Compound, Space group, System, Method, Remark, Result
tetragonal Au3Pt12V, "P4/mmm, tetragonal", -, TASK, -, "near-Fermi-level density of states (DOS, window half-width ≈ 0.4 eV) 0.982 states/eV per atom"
Mn3As, P21/m, "Ge substituting for As, 1 in 8", PBEsol, doubtful: it relaxed to a cell whose proportions differ from the given one's by over 8%, "near-Fermi-level density of states (DOS, window half-width ≈ 0.4 eV) 0.748 states/eV per atom; spin polarisation in the vicinity of the Fermi level -1.63 %; total spin magnetic moment of the cell 0.201 μB; largest on-site spin moment 2.936 μB"
tetragonal Ta4N5, "I4/m, tetragonal", "Sb at the Ta position (Sb_Ta), dopant: Sb, 25%", LDA, -, "near-Fermi-level density of states (DOS, window half-width ≈ 0.4 eV) 0.262 states/eV per atom"
trigonal ZrVS2Se2, "P-3m1, trigonal", "As at the Se position (As_Se), dopant: As, 25%", r²SCAN+D3(BJ), -, "near-Fermi-level density of states (DOS, window half-width ≈ 0.4 eV) 0.386 states/eV per atom; spin polarisation in the vicinity of the Fermi level 52.29 %; total spin magnetic moment of the cell 1.505 μB; largest on-site spin moment 1.400 μB"
In8N3As5, I-4m2, "Se substituting for As (site 1 of 2), 1 in 10", SOGGA, -, "near-Fermi-level density of states (DOS, window half-width ≈ 0.4 eV) 0.148 states/eV per atom"
tetragonal AlCuSc2, "P4/mmm, tetragonal", "Zr at the Sc position (Zr_Sc), dopant: Zr, 12.5%", TASK, -, "near-Fermi-level density of states (DOS, window half-width ≈ 0.4 eV) 0.577 states/eV per atom"
tetragonal Au6Mg4CaBa, "I4/mmm, tetragonal", -, mBEEF, -, "near-Fermi-level density of states (DOS, window half-width ≈ 0.4 eV) 0.396 states/eV per atom; ΔH_mix relative to CaMg2Au3 (P4/mmm) and BaMg2Au3 (P4/mmm) 29.31 meV atom⁻¹"
tetragonal ditantalum silicide, "I4/mcm, tetragonal", -, LAK, -, "near-Fermi-level density of states (DOS, window half-width ≈ 0.4 eV) 0.508 states/eV per atom"
tetragonal AlHf4P, "I422, tetragonal", -, r²SCAN, -, "near-Fermi-level density of states (DOS, window half-width ≈ 0.4 eV) 0.415 states/eV per atom"
tetragonal Pd3La2Ca, "P4/mmm, tetragonal", -, HISS, -, "near-Fermi-level density of states (DOS, window half-width ≈ 0.4 eV) 0.493 states/eV per atom"
Ti2Ru3Ga, P-3m1, "Ge substituting for Ga, 1 in 6", TM, -, "near-Fermi-level density of states (DOS, window half-width ≈ 0.4 eV) 0.523 states/eV per atom"
rhombohedral Al6Zn2ScHf3, "R3m, rhombohedral", -, MS0, -, "near-Fermi-level density of states (DOS, window half-width ≈ 0.4 eV) 0.521 states/eV per atom"
rhombohedral EuRbS2, "R-3m, rhombohedral", -, HSE06, -, "near-Fermi-level density of states (DOS, window half-width ≈ 0.4 eV) 0.022 states/eV per atom; spin polarisation in the vicinity of the Fermi level 98.84 %; largest on-site spin moment 6.145 μB"
Ta2WN3, P-6m2, "neutral W vacancy, 24-atom cell", MS-PBEl, -, "near-Fermi-level density of states (DOS, window half-width ≈ 0.4 eV) 0.271 states/eV per atom"
rhombohedral Cu6Ag, "R-3, rhombohedral", "neutral vacant Cu site (Vac_Cu), 28 atoms/cell", PBEsol, -, "near-Fermi-level density of states (DOS, window half-width ≈ 0.4 eV) 0.311 states/eV per atom"
cubic ZnCu5O8, "F-43m, cubic", -, LDA, -, "near-Fermi-level density of states (DOS, window half-width ≈ 0.4 eV) 1.005 states/eV per atom; largest on-site spin moment 0.004 μB"
orthorhombic Co10ZrLa, "Pmmm, orthorhombic", "neutral H in an interstitial position (H_i), 24 atoms/cell", r²SCAN, -, "near-Fermi-level density of states (DOS, window half-width ≈ 0.4 eV) 0.938 states/eV per atom; spin polarisation in the vicinity of the Fermi level -65.95 %; total spin magnetic moment of the cell 29.19 μB; largest on-site spin moment 1.735 μB"
monoclinic Ni4Co3Ir, "C2/m, monoclinic", "neutral vacant Ni site (Vac_Ni) (next to 5 Co, 1 Ir and 6 Ni), 32 atoms/cell", optPBE-vdW, -, "near-Fermi-level density of states (DOS, window half-width ≈ 0.4 eV) 1.296 states/eV per atom; spin polarisation in the vicinity of the Fermi level -49.68 %; total spin magnetic moment of the cell 29.95 μB; largest on-site spin moment 1.718 μB"
monoclinic Ag2AsS3, "Cm, monoclinic", "Cl at the S position (Cl_S) (next to 2 Ag and 2 As), substituted fraction x = 1/15", mBEEF, -, "near-Fermi-level density of states (DOS, window half-width ≈ 0.4 eV) 0.006 states/eV per atom"
trigonal Ta2ScK3O9, "P-3m1, trigonal", "neutral vacant Ta site (Vac_Ta), 30 atoms/cell", HSE06, -, "near-Fermi-level density of states (DOS, window half-width ≈ 0.4 eV) 0.355 states/eV per atom"
rhombohedral Ga4Pd2PtBa, "R-3m, rhombohedral", -, SG4, -, "near-Fermi-level density of states (DOS, window half-width ≈ 0.4 eV) 0.397 states/eV per atom"
rhombohedral LaYSbBi, "R3m, rhombohedral", "Se at the Sb position (Se_Sb), substituted fraction x = 1/7", r²SCAN, -, "near-Fermi-level density of states (DOS, window half-width ≈ 0.4 eV) 0.141 states/eV per atom"
trigonal Zn8RuMg3, "P3m1, trigonal", "neutral vacant Zn site (Vac_Zn) (site 1 of 4), 36 atoms/cell", r²SCAN, -, "near-Fermi-level density of states (DOS, window half-width ≈ 0.4 eV) 0.264 states/eV per atom"
NbV2Ga2, P4/mbm, -, TPSS, -, "near-Fermi-level density of states (DOS, window half-width ≈ 0.4 eV) 0.603 states/eV per atom"